{"compound": "monoclinic Ba₂BC₂N₂(CN)", "space_group": "Cm, monoclinic", "system": "compare: mixture", "method": "PBEsol against the same mixture", "energy above the competing phase assemblage at the GGA-PBEsol level [meV/atom]": 416}